First-principles data

Task: estimate the r²SCAN result for KHC$_4$O$_4$Cl$_2$ in #1.
Answer: effective hole mass along a direction 2 degrees from the crystallographic b axis 2.0 mₑ and hole mass 2° off the a-axis 6.6 mₑ